{"formula": "silicon-rich amorphous SiN:H network in which H makes up 13% of the atoms (Si₅₂N₅₆H₁₆ cell)", "case": "reaction Si-N + HF → Si-F + H-N of one molecule with one Si-N bond, at one 1.79 Å bond picked for a low product, with the attacked Si bonded to 3 N and 1 Si, and the leaving N to 3 Si at angles of 111° and 128° to the bond", "xc": "r2SCAN+rVV10", "remark": "barely checked against measurements; the glass is a bond-switching model; probably about 0.2 eV too low, to judge by coupled cluster on molecules; the highest of 2 saddles", "transition-state energy relative to the gas-phase molecule and pristine glass [eV]": 0.10, "activation energy relative to the molecule's lowest-energy state next to the bond [eV]": 0.40}
{"formula": "clean Ru(0001) surface", "case": "RuO4 adsorbed on a full inhibitor layer of 1,3-dimethylimidazol-2-ylidene (bound by IMe → C5H7N2* + ½ H2; 3.8 per nm²), less one molecule per cell,, 1.57 nm² supercell", "xc": "transition-state theory on optB88-vdW//r2SCAN+rVV10", "remark": "not checked against measurements; with estimated vibrations", "activation energy of non-dissociative desorption at 250 °C (Arrhenius) [eV]": 4.31, "base-10 logarithm of the rate constant for desorption of the intact molecule in s⁻¹ at 150 °C": -33.6, "base-10 logarithm of the rate constant for desorption of the intact molecule in s⁻¹ at 250 °C": -23.8, "base-10 logarithm of the rate constant for desorption of the intact molecule in s⁻¹ at 350 °C": -17.1}
{"formula": "(100)-oriented silicon (2×1 surface, 1 NH₂ + 1 H on each dimer, all NH₂ on one side of the dimer row)", "case": "etch step (*Si)2(*SiH)Si(NH2) + HF(g) → (*Si)2(*SiH)SiF + NH3(g) (HF replacing NH2), 1.18 nm² surface cell", "xc": "HSE06-D3(BJ)//r2SCAN+rVV10", "remark": "its k-points omit Γ, so the gap may be too wide", "theoretical band gap of the thin slab before the reaction step, including surface states [eV]": 1.96, "highest occupied level of the slab relative to the vacuum level before reaction [eV]": -4.84, "LUMO level of the slab before the etch step (E_vac = 0) [eV]": -2.87, "theoretical electronic gap of the thin product slab (surface states included, no gas-phase products present) [eV]": 1.99, "highest occupied energy level of the slab relative to vacuum after the reaction step and removal of any gaseous product [eV]": -5.05, "vacuum-aligned lowest unoccupied level of the product slab, free of gaseous products [eV]": -3.07}
{"formula": "TiSi₂", "sg": "Fddd", "case": "vacancy-mediated migration of Co, substitutional on the Ti site, paired with V_Ti, lattice parameters a < b < c", "xc": "PBEsol on r2SCAN geometries", "remark": "not checked against measurements; a structure wasn't relaxed in its final electronic state; an upper bound; activation energies built on it missed their lab check", "migration energy along [011] [eV]": 4.24, "upper bound on the migration barrier for three-dimensional diffusion [eV]": 4.27, "peak energy of the highest impurity–vacancy exchange step, measured from the most strongly bound impurity–vacancy pair [eV]": 2.64}
{"formula": "La-doped tetragonal (P42/nmc) Hf₀.₅Zr₀.₅O₂ with La on 6.25% of cation sites and compensating vacancies on 1.56% of O sites", "case": "epitaxially strained to the (111) plane of the polar phase at -1% biaxial strain, in its own lowest-energy orientation, single Hf₁₅Zr₁₅La₂O₆₃ SQS", "xc": "r²SCAN", "remark": "the same calculation in r2SCAN+rVV10 missed its lab check; the tetragonal cell is distorted, and is tetragonal only on average", "total energy relative to the ferroelectric orthorhombic (Pca2_1) film [meV per formula unit]": 8.8}
{"formula": "Si3N4 on the polar faces of Al0.25Ga0.75N", "case": "Si atom (bonded to 3 N at 1.86 to 2.04 Å; 0.0 Å from the defect's centre; 1.0 Å into the amorphous Si3N4 from the interface at the N face (000-1) of Al0.25Ga0.75N) at a Si dangling bond (backed by three N) (charge -1; 1.0 Å into the amorphous Si3N4 from the interface at the N face (000-1) of Al0.25Ga0.75N) in a stack", "xc": "PBEsol ΔSCF on HSE06 geometries", "remark": "atoms' shifts narrowly missed their lab check; one small model of the interface; the frozen core made Si's shifts 12% too large in test molecules", "ΔEB(Si 2p) relative to the same atom in the defect-free system [eV]": -1.54, "initial-state term of ΔEB(Si 2p) relative to the same atom in the defect-free model [eV]": -1.24, "final-state component of the Si 2p CLS vs. the same atom in the defect-free cell [eV]": -0.30}
{"formula": "pristine IrO₂(110) surface", "case": "etch step CF4(g) → CF3 (on 1 Ir and 1 O) + F (on 1 Ir) (CF4 breaking its C-F bond), 1.20 nm² surface cell", "xc": "transition-state theory on rev-vdW-DF2//r2SCAN+rVV10", "remark": "not checked against measurements; a structure isn't fully relaxed", "base-10 logarithm of the forward rate per unoccupied site in s⁻¹, from the gas at 1 Torr, 25 °C": -16.4, "base-10 logarithm of the forward rate per unoccupied site in s⁻¹, from the gas at 1 Torr, 250 °C": -8.5, "base-10 logarithm of the forward rate per unoccupied site in s⁻¹, from the gas at 1 Torr, 600 °C": -4.1, "common logarithm of the elementary-step rate constant in s⁻¹ at 25 °C, referenced to the adsorbed state": -10.3, "common logarithm of the elementary-step rate constant in s⁻¹ at 250 °C, referenced to the adsorbed state": -0.6, "common logarithm of the elementary-step rate constant in s⁻¹ at 600 °C, referenced to the adsorbed state": 4.6}
{"formula": "FeO⁺ + O + 2e⁻ channel in electron ionization of gaseous FeO₂", "xc": "CCSD(T)//ωB97X-D3(BJ)", "remark": "not checked against measurements; some of this molecule's thresholds have a large triples correction; a ground state's spin is unsure", "thermochemical threshold at 0 K [eV]": 12.81}
{"formula": "monoclinic HfO₂", "sg": "P2₁/c", "case": "N-for-O substitution (N_O), 3-fold Hf-coordinated O site, mean distance 2.08 Å, total magnetic moment 1 μB for q = +4 and 0 μB for q = +3, metastable configuration for q = +4", "xc": "HSE", "remark": "it has rearranged away from the named sites; one charge is never the lowest (negative U)", "(+4/+3) transition level above the valence band [eV]": 1.18, "(+4/+3) transition level below the conduction band [eV]": 4.54}
{"formula": "short-circuited Mo(110)/Hf₀.₅Zr₀.₅O₂(001)/Mo(110) capacitor with a polar Pca2_1 film", "case": "8 cation planes thick, ordered alloy, bcc Mo strained to fit the film, abrupt single-domain model, polarization counted from cubic fluorite, with 1/2 H added for each outermost cation at its top interface, at the bottom electrode", "xc": "RPBE on r2SCAN+rVV10 geometries", "remark": "the same calculation in r2SCAN+rVV10 missed its lab check; includes any change in the interface's bonding", "change in electron Schottky barrier height on polarization reversal (P away from minus toward the electrode) [eV]": 0.28}
{"formula": "otherwise clean Si(001)-2×1, with one P atom just under the site", "case": "reaction H* + H* → H2(g) (recombinative desorption) at neighbouring atoms of two dimers in one row (Si-H and Si-H), 2.36 nm² cell", "xc": "r2SCAN+rVV10", "remark": "a bare dimer is flat rather than buckled in some state; its electronic state is in doubt", "d(H–H) at the TS (bond formed) [Å]": 0.85, "R(Si-H) in the transition-state geometry, shorter of the two bonds broken [Å]": 2.08, "TS bond length of the longer of the two Si–H bonds that are cleaved [Å]": 2.10, "lower bound on ν_imag at the transition state [cm^-1]": 214}
{"formula": "CH₂C(CH₂)O adsorbate on Ir(111)", "xc": "rev-vdW-DF2", "Bader net charge Q_ads [e]": -0.40, "work function change upon adsorption at one adsorbate per 1.03 nm² [eV]": -0.53, "highest adsorbate normal-mode frequency (harmonic approximation) [cm^-1]": 3079}
{"formula": "gas-phase reaction MgCl(OiPr) → MgCl + OiPr", "xc": "CCSD(T)//PBE0-D3(BJ)", "remark": "not checked against measurements", "bond dissociation enthalpy, ΔH_298 [kJ/mol]": 408.0}
{"formula": "the reaction ScCl3* → ScCl2* + Cl* on Al/Sc-terminated Al3Sc(111)", "xc": "optB88-vdW//rev-vdW-DF2", "remark": "the same calculation in rev-vdW-DF2 missed its lab check", "activation energy from the adsorbed reactant [eV]": 0.72, "ETS relative to the gas-phase reactant [eV]": -2.34}
{"formula": "dissociation of adsorbed COOH into adsorbed CO₂ and H on the Al/Ni-terminated NiAl(110) surface", "xc": "harmonic transition-state theory on rev-vdW-DF2", "remark": "this method missed its lab check on barriers", "log10 of the forward rate coefficient in s⁻¹ at 200 °C": 4.5, "log10 of the forward rate coefficient in s⁻¹ at 300 °C": 5.9, "log10 of the forward rate coefficient in s⁻¹ at 400 °C": 6.9, "log10(k_rev/s⁻¹) at 300 °C, per site at unit coverages": 1.5}
{"formula": "the gas-phase dissociative electron attachment e⁻ + GeH2MeCl → GeH2Cl + CH3⁻", "xc": "r2SCAN-D4//ωB97X-D3(BJ)", "remark": "not checked against measurements", "thermochemical threshold at 0 K [eV]": 3.24}
{"formula": "gas-phase reaction GeH3F → GeH2 + HF", "xc": "ωB97M(2)//PBE0-D3(BJ)", "remark": "not checked against measurements", "ΔH‡ (298 K), one step [kJ/mol]": 260.2}
{"formula": "regular Si-O bond near the interface of Si4O5N2 on Si(001)", "case": "0.7 Å into the Si from interface 1, total charge 0, reaction: Si-O + HF → Si-F + H-O", "xc": "r2SCAN + transition-state theory with a kT/h prefactor", "remark": "one path at one site in one model; not checked against measurements", "common logarithm of the forward rate coefficient in s⁻¹, with zero-point correction, at 125 °C": 8.9, "common logarithm of the forward rate coefficient in s⁻¹, with zero-point correction, at 400 °C": 10.8, "base-10 logarithm of the reverse rate constant (s⁻¹) including zero-point energy at 125 °C": -3.7, "base-10 logarithm of the reverse rate constant (s⁻¹) including zero-point energy at 400 °C": 3.3}
{"formula": "the gas-phase reaction Ti(NMe2)3(OtBu) → Ti(NMe2)3 + OtBu", "xc": "ωB97M-V//PBE0-D3(BJ)", "remark": "not checked against measurements; unsure, as CCSD(T) disagrees", "bond dissociation enthalpy, ΔH_298 [kJ/mol]": 435.1, "reaction Gibbs free energy at 298 K and 1 bar [kJ/mol]": 383, "reaction Gibbs free energy at 500 K and 1 bar [kJ/mol]": 344, "reaction Gibbs free energy at 700 K and 1 bar [kJ/mol]": 305}
{"formula": "TaN", "sg": "P6̄m2", "case": "WC structure, under uniaxial compressive stress along [21̄1̄0]", "xc": "r²SCAN", "transverse strain ε⊥ orthogonal to [0001] and the load under an applied compressive strain of 12% [%]": 2.9, "transverse strain ε⊥ orthogonal to [0001] and the load under an applied compressive strain of 14% [%]": 3.4, "transverse strain ε⊥ orthogonal to [0001] and the load under an applied compressive strain of 16% [%]": 3.9, "transverse strain ε⊥ orthogonal to [0001] and the load under an applied compressive strain of 18% [%]": 4.4, "transverse strain ε⊥ orthogonal to [0001] and the load under an applied compressive strain of 20% [%]": 4.9}
{"formula": "indium zinc oxide (amorphous, 1 In per 3 Zn)", "case": "O atom (bonded to 4 Zn; 3.18 Å from the defect) at an O vacancy holding one H (charge -1; as H on metal; the missing O was bonded to 1 In and 3 Zn; nearest metals Zn at 1.5 Å, Zn at 1.7 Å, Zn at 1.8 Å, Zn at 2.6 Å and Zn at 2.9 Å)", "xc": "r²SCAN", "remark": "not checked against measurements; a learned potential made the glass; metals trap two of the electrons, and in HSE06 such forms are almost never as stable as charge +1; without the cell's charged background, about 0.2 eV higher per unit of positive charge; with the core hole its sign may differ", "ΔEB(O 1s, initial state) with respect to the pristine-film O average [eV]": 0.10, "initial-state O 1s core-level binding energy shift relative to the same atom in the defect-free structure [eV]": 0.00}
{"formula": "2H-WS₂", "case": "S vacancy (V_S), 2H stacking, cell parameters taken from experiment, defect charge 0", "xc": "r²SCAN", "remark": "such values missed their lab check, which had only other elements", "mean initial-state W 4f binding energy shift of 3 atoms at 2.4 Å from the defect centre, relative to the pristine crystal [eV]": -0.01, "mean initial-state S 2p binding energy shift of 6 atoms at 3.1 Å from the defect centre, relative to the pristine crystal [eV]": 0.01, "defect-induced change in the 2p binding energy of one sulfur atom 3.2 Å from the center of the defect (initial-state model, relative to the perfect crystal) [eV]": -0.11, "mean initial-state S 2p binding energy shift of 3 atoms at 3.5 Å from the defect centre, relative to the pristine crystal [eV]": -0.01, "mean initial-state W 4f binding energy shift of 3 atoms at 3.9 Å from the defect centre, relative to the pristine crystal [eV]": 0.03, "mean initial-state S 2p binding energy shift of 6 atoms at 4.4 Å from the defect centre, relative to the pristine crystal [eV]": 0.08}
{"formula": "gas-phase dissociative ionization e⁻ + MgCl(NEt2) → MgCl + NEt2⁺ (rearranged) + 2 e⁻", "xc": "ωB97M-V//ωB97X-D3(BJ)", "remark": "not checked against measurements", "thermochemical threshold at 0 K [eV]": 8.15}
{"formula": "O vacancy with added F near the interface of SiO2 on Si0.75Ge0.25(001) strained to Si", "case": "in the amorphous SiO₂, 1.8 Å away from interface 1", "xc": "r²SCAN", "remark": "one site in one model; not checked against measurements", "energy gain on capture of a free F atom (positive if bound) without change of the charge state 0 [eV]": 4.55, "F binding energy relative to the gas-phase atom (positive when bound, EF midway between the VBM and CBM of Si₀.₇₅Ge₀.₂₅) [eV]": 4.55, "energy gain on capture of a neutral F atom from vacuum (Fermi level at the Si₀.₇₅Ge₀.₂₅ conduction-band minimum, positive if exothermic) [eV]": 4.60}